Simulation summary

When the (0001) surface of Sc2N (R-3m) is calculated with DFT-PBEsol, the surface energy is 1.4 J/m².
We ran r2SCAN+U+rVV10 on V5MgO10 (No. 1) and found that its shear modulus G is 77 GPa and its modulus of elasticity in tension is 199 GPa.
We ran r2SCAN+rVV10 on Sn4RhLi (No. 140) and found that its net magnetization is 0.0 μB per atom.
We ran a search for other structures (r2SCAN, from learned potentials' guesses) on TiHf3N (No. 12) and found that its ΔE from this crystal to the lowest-energy alternative found by structure search is -53 meV atom⁻¹.
When stannite SnHgCu2S4 is calculated with the study of doping limits (r2SCAN, against HSE06's band edges), the upper limit of the Fermi level under n-type doping, measured down from the CBM is 0.03 eV and the p-type doping limit relative to the valence band maximum is 0.20 eV.
We ran r2SCAN+rVV10 on CaCu2Si2 (I4/mmm) and found that its shear modulus G is 63 GPa and its modulus of elasticity in tension is 157 GPa.
We ran DFT-PBEsol on RuLaSi3 (No. 107) and found that its bulk modulus B_0 is 126 GPa.
When a (0001)-oriented surface of Zn2Th2Te (No. 166) is calculated with DFT-r2SCAN, the adsorption energy of intact H2 (r²SCAN) is -0.19 eV.